{"compound": "HfO2:Gd (6.25 cat%) in the monoclinic P21/c phase with compensating V_O on 1.56% of sites", "system": "clamped to the polar phase's (001) plane at -2% biaxial strain, in its own lowest orientation, one quasi-random Hf30Gd2O63 cell", "method": "r2SCAN+rVV10", "remark": "not checked against measurements", "direction-averaged clamped-strain static permittivity": 16.4, "ε_⊥ at constant strain (long axis ∥ film normal, twofold axis in the film plane)": 14.5, "mean electronic dielectric constant": 4.56, "smallest principal component of the clamped static dielectric tensor": 14.1, "intermediate principal low-frequency dielectric constant at constant strain, ionic plus electronic": 17.2, "highest principal static relative permittivity at constant strain": 17.9}
{"compound": "gas-phase dissociation ZnMe(dmp) → ZnMe + dmp", "system": "dmp: 3-dimethylaminopropyl", "method": "r2SCAN-D4//ωB97X-D3(BJ)", "remark": "not checked against measurements", "BDE at 0 K [eV]": 3.11}
{"compound": "bare Mo(110) surface", "system": "Mo(C6H6)2 adsorbed on a full inhibitor layer of bis(dimethylamino)dimethylsilane (bound by SiMe2(NMe2)2 → SiC6H17N2* + ½ H2; 2.0 per nm²), 1.54 nm² cell", "method": "transition-state theory on rev-vdW-DF2//r2SCAN+rVV10", "remark": "not checked against measurements; a structure isn't fully relaxed; with estimated vibrations", "Arrhenius parameter E_a of molecular desorption at 250 °C [eV]": 0.46, "log10 of the first-order rate constant for molecular desorption in s⁻¹ at 150 °C": 10.9, "log10 of the first-order rate constant for molecular desorption in s⁻¹ at 250 °C": 12.0, "log10 of the first-order rate constant for molecular desorption in s⁻¹ at 350 °C": 12.7}
{"compound": "B3-type GaN with Sc at 41.7% cation-site occupancy", "system": "stress-free, one quasi-random Ga28Sc20N48 cell", "method": "r2SCAN+rVV10", "average effective coordination number of Ga": 4.0, "mean bond length of gallium atoms [Å]": 1.967, "average effective coordination number of Sc": 4.0, "mean bond length of scandium atoms [Å]": 2.078, "average effective coordination number of N": 3.9, "mean bond length of nitrogen atoms [Å]": 2.005}
{"compound": "Br atom transfer from adsorbed Al(C2H5)3Br to the Al-terminated Al3Ta(110) surface, leaving Al(C2H5)3*", "method": "RPBE//rev-vdW-DF2", "remark": "the barrier may be too low, as DFT didn't follow the whole path", "activation energy (E_a) relative to the adsorbed reactant state [eV]": 0.38}
{"compound": "Al3Ni2", "space_group": "P-3m1, #164", "system": "Ni_Al-V_Al pair", "method": "r²SCAN", "remark": "this method missed its lab check on diffusion in compounds; its lowest form is Ni vacancy plus 2 × Ni on Al's site; a lower path may exist", "diffusion barrier along [001] with the lowest metastable state along the pathway as the energy zero [eV]": 1.13, "transition-state energy for migration along the c axis, referenced to the unreconstructed defect [eV]": 1.21}
{"compound": "rock-salt TiC", "space_group": "Fm-3m", "system": "interstitial He, in the lowest form on its migration path", "method": "RPBE", "remark": "not checked against measurements", "Ω_rel [Å3]": 6.8}
{"compound": "gas-phase reaction Zn(nPr)2 → Zn(nPr) + nPr", "method": "a collision-limit estimate on CCSD(T)//PBE0-D3(BJ)", "remark": "not checked against measurements", "maximum possible log10 k∞ at 200 °C, k∞ in s⁻¹": -12.4, "maximum possible log10 k∞ at 300 °C, k∞ in s⁻¹": -6.6, "maximum possible log10 k∞ at 400 °C, k∞ in s⁻¹": -2.6}